## Si, Zn_{Si}–H_{i} complex, charge -1, Cs symmetry, atom: the defect's H, with 1 Si and 1 Zn as neighbours
DFT-r2SCAN results
largest principal self-force constant with all other atoms frozen: 17.8 eV/Å²
on-site IFC (intermediate axis, other atoms fixed): 1.47 eV/Å²
lowest eigenvalue of the single-atom Hessian (all other atoms frozen): 0.43 eV/Å²
EZP(H) − EZP(D) in the harmonic approximation: 56 meV

## 4H-SiC (space group P6_3mc), Ga_{Si}–O_{i} complex, 4H polytype, charge +1, Cs symmetry, atom: the defect's O, with 1 C, 1 Si and 1 Ga as neighbours
DFT-r2SCAN results
largest principal self-force constant with all other atoms frozen: 55.0 eV/Å²
on-site IFC (intermediate axis, other atoms fixed): 15.9 eV/Å²
lowest eigenvalue of the single-atom Hessian (all other atoms frozen): 4.27 eV/Å²

## β-Si3N4, C_{Si}–Hf_{Si} complex, charge +1, C1 symmetry, atom: the defect's C, with 3 N as neighbours
DFT-r2SCAN results
largest principal self-force constant with all other atoms frozen: 58.9 eV/Å²
on-site IFC (intermediate axis, other atoms fixed): 52.9 eV/Å²
lowest eigenvalue of the single-atom Hessian (all other atoms frozen): 17.9 eV/Å²

## low quartz (SiO2), C_{Si}–C_{Si} complex, charge +1, C1 symmetry, atom: the defect's C with the longer distance to its nearest O, with 3 O as neighbours
DFT-r2SCAN results
largest principal self-force constant with all other atoms frozen: 78.4 eV/Å²
on-site IFC (intermediate axis, other atoms fixed): 71.8 eV/Å²
lowest eigenvalue of the single-atom Hessian (all other atoms frozen): 20.2 eV/Å²